DFT (PBEsol) run on Mn substituting for Sc at the coincidence interface of Al3Sc(111) with Ti-terminated TiN(111), one solute atom per 0.87 nm², matched at 1:4 surface cells, rotated by 0°, TiN strained by -3.4% and -3.4% (remark: the same calculation in r2SCAN missed its lab check; an idealized interface, with no sites tried inside the TiN; the conductor would break within itself first) finished: Rice-Wang change in cleavage work per impurity atom (negative when embrittling), impurity left on the TiN side of the cleaved interface = 2.38 eV
DFT (r2SCAN) run on Cr at the Ru(0001)/TiN(111) coincidence interface with N-terminated TiN, solute coverage 1 atom per 1.01 nm², 16:13 coincidence cell, 13.9° rotation, TiN strained 0.3% and 0.3% (remark: this method missed its lab check; an idealized interface, with no sites tried inside the TiN) finished: Rice-Wang change in work of separation per solute atom, solute on the Ru fracture surface (negative if embrittling) = 0.65 eV, ΔW_sep per unit area, solute staying with the Ru slab on separation = 0.10 J/m^2
DFT (r2SCAN) run on Ti in place of Si at the Σ = 5 (310) symmetric tilt grain boundary (tilt axis [001]) in fluorite NiSi2, 1 solute atom per 0.92 nm² (remark: not checked against measurements; may depend strongly on the coverage; the fracture surfaces are metastable; the cut leaves faces that lie above the crystal's plain ones) finished: Rice-Wang ΔW_sep per solute, most favorable free-surface site on either side of the fracture (< 0 embrittling) = 0.76 eV, ΔW_sep per unit area with the solute on its preferred fracture surface, at the most stable site = 0.13 J/m^2, free-surface segregation energy ΔE_seg^FS in NiSi2, relative to the solute on a substitutional bulk site, for the most stable site on either fracture surface (negative = segregation favored) = 0.04 eV
DFT (PBEsol) run on interstitial Cu at the Σ5 (310)[001] symmetric tilt grain boundary in rock-salt TiN, 1 solute atom per 0.57 nm² (remark: not checked against measurements) finished: Rice-Wang ΔW_sep per solute, most favorable free-surface site on either side of the fracture (< 0 embrittling) = -0.76 eV
DFT (r2SCAN) run on Pd at the coincidence interface of Ru(0001) with bcc Ta(110), one solute atom per 0.76 nm², matched at 6:5 surface cells, rotated by 19.5°, Ta strained by 0.2% and -1.8% (remark: this method missed its lab check; an idealized interface, with no sites tried inside the Ta; the conductor would break within itself first) finished: Rice-Wang change in work of separation per solute atom, solute on the Ta fracture surface (negative if embrittling) = -1.22 eV, ΔW_sep per unit area, solute staying with the Ta slab on separation = -0.26 J/m^2
DFT (PBEsol) run on S substituting for Ti at the coincidence interface of C54 TiSi2(001) with N-terminated wurtzite AlN(000-1), one solute atom per 0.79 nm², matched at 4:9 surface cells, rotated by 0.1°, AlN strained by 2.5% and 1.9%, with a the shortest axis and c the longest (remark: the same calculation in r2SCAN missed its lab check; an idealized interface, with no sites tried inside the AlN; may depend strongly on the coverage; the conductor would break within itself first; the fracture surfaces are metastable) finished: Rice-Wang change in cleavage work per impurity atom (negative when embrittling), impurity left on the TiSi2 side of the cleaved interface = -3.02 eV
DFT (r2SCAN) run on As substituting for Si at the coincidence interface of Si-terminated CoSi2(111) with bcc Ta(110), one solute atom per 1.22 nm², matched at 5:8 surface cells, rotated by 24.7°, Ta strained by 0.5% and -1.5% (remark: this method missed its lab check; an idealized interface, with no sites tried inside the Ta; the conductor would break within itself first) finished: Rice-Wang change in work of separation per solute atom, solute on the Ta fracture surface (negative if embrittling) = -1.28 eV, ΔW_sep per unit area, solute staying with the Ta slab on separation = -0.17 J/m^2
RPBE run on Cl replacing Sc at the coincidence-site interface joining the (111) face of Al3Sc to the N-terminated (000-1) face of wurtzite AlN, solute coverage 1 atom per 1.16 nm², 4:13 coincidence cell, 13.9° rotation, AlN strained 3.2% and 3.2% (remark: the same calculation in r2SCAN missed its lab check; an idealized interface, with no sites tried inside the AlN; a lower, rearranged form isn't counted; the conductor would break within itself first; the fracture surfaces are metastable; includes a transfer of charge that parted faces wouldn't have) finished: Rice-Wang change in cleavage work per impurity atom (negative when embrittling), impurity left on the AlN side of the cleaved interface = 0.03 eV